Crystal & Symmetry & System & Method & Remark & Binding energy of interstitial Br to the vacancy (positive if they attract, without zero-point energy) [eV] & Binding energy of interstitial Br to the vacancy (positive if they attract, with zero-point energy from r2SCAN) [eV] \\
\hline
RhSi & No. 62 & Br bound to the Rh vacancy, Br coordinated by 6 Si and 1 Rh & r²SCAN+rVV10 on rescaled r²SCAN geometries & not checked against measurements; the lowest interstitial has a host atom off its site, which may take a high barrier to reach; the small cell strains the interstitial, raising its energy & 3.46 & 3.46 \\
Ti$_{5}$Si$_{3}$ & No. 193 & Br bound to the Ti vacancy, lowest-energy Ti site, Br coordinated by 5 Ti and 3 Si & PBEsol on rescaled r²SCAN geometries & not checked against measurements; includes the vacancy's move to another kind of site & 0.33 & 0.33 \\